Calculated properties

Formula; Space group; System; Functional; Remark; Spin polarisation in the vicinity of the Fermi level [%]
FePt2; #141; (0 0 1) surface, thickness t = 11.5 Å; r2SCAN; doubtful; -32.07